Simulation summary

Sc on Ga's site next to interstitial N in wurtzite GaN in P63mc (net spin 1 μB at charge +2 and 2 μB at charge +1) was studied in HISS (remark: this method missed its lab check), where its transition level above valence band (+2/+1) equals 0.75 eV and its transition level below conduction band (+2/+1) equals 3.31 eV.